{"formula": "BaB2VO6", "sg": "R-3", "xc": "r2SCAN+rVV10", "largest single-site spin moment (m_max) [μ_B]": 0.886}